low-density a-InGaZnO4 (ρ = 5.24 g/cm³), Zn atom (neighbours O at 1.90, 1.93 and 2.13 Å; nearest metal Ga at 2.75 Å; 1.7 Å from the defect) at an O vacancy (charge +1; the missing O was bonded to 1 In and 2 Zn; nearest metals Zn at 1.7 Å, In at 2.2 Å, Zn at 2.3 Å, Zn at 3.7 Å and In at 4.0 Å); DFT-r2SCAN (remark: not checked against measurements; a learned potential made the glass; the isotropic part lacks core polarization; this form is never the stable one in HSE06); ⁶⁷Zn Fermi contact coupling constant 152 MHz; smallest-magnitude principal value of the ⁶⁷Zn hyperfine tensor 143 MHz; ⁶⁷Zn HFC tensor principal value of intermediate magnitude 146 MHz; principal ⁶⁷Zn hyperfine coupling constant of largest magnitude 167 MHz